First-principles data

Compound & Symmetry & Theory & Formation energy [eV per atom] \\
\hline
Sr4Cu2Zn3 & C2/m & DFT-r2SCAN & -0.10 \\
Rb$_{3}$NpSn$_{2}$Te$_{6}$ & C2/m & r²SCAN+rVV10 & -0.90 \\
Au3Se5 & P1 & r²SCAN+rVV10 & 0.04 \\
Ca$_{3}$CuIn$_{3}$Si$_{2}$ & P$\bar{6}$2m & DFT-r2SCAN & -0.47 \\
Pr$_{2}$Nd$_{2}$NCl$_{5}$ & C2/m & r²SCAN+rVV10 & -2.24 \\
La$_{5}$Co$_{2}$Pd & I4/mcm & DFT-r2SCAN & -0.17 \\
Ba$_{3}$Rh$_{2}$Sn$_{3}$ & Cmcm & DFT-r2SCAN & -0.64 \\
C8H20Cl3NPd & C2/m & r²SCAN+rVV10 & -0.28 \\
Ti$_{2}$MoAl$_{2}$ & C2/m & DFT-r2SCAN & -0.33 \\
Mn6O7F5 & P1 & r²SCAN+U & -2.25 \\
CrPt$_{2}$Cu & I4/mmm & DFT-r2SCAN & -0.34 \\
DyNpPo$_{4}$ & Imm2 & r²SCAN+rVV10 & -1.00 \\
kuznetsovite (Hg$_{3}$(AsO$_{4}$)Cl) & - & DFT-r2SCAN & -0.87 \\
U(BH4)3 & Fm-3c & DFT-r2SCAN & -0.26 \\
LaCo$_{3}$Ge$_{2}$ & P6$_{3}$/mmc & DFT-r2SCAN & -0.38 \\
Ba$_{2}$CaAuO$_{6}$ & Fm$\bar{3}$m & DFT-r2SCAN & -1.93 \\
EuAuIn$_{4}$ & Cmcm & DFT-r2SCAN & -0.48 \\
Au$_{8}$Al & I4/mmm & DFT-r2SCAN & -0.09 \\
Mg$_{3}$Pt$_{4}$Ga$_{4}$ & Immm & DFT-r2SCAN & -0.70 \\
W$_{2}$Ru$_{5}$Ir & Amm2 & DFT-r2SCAN & -0.15 \\
SrHf2Pt2 & I4/mmm & DFT-r2SCAN & -0.91 \\
TaNiB & Cmcm & DFT-r2SCAN & -0.64 \\
SrMg8Rh4 & I4/mmm & DFT-r2SCAN & -0.33 \\
Ga4GeSb2Te & I-42m & r²SCAN+rVV10 & -0.21 \\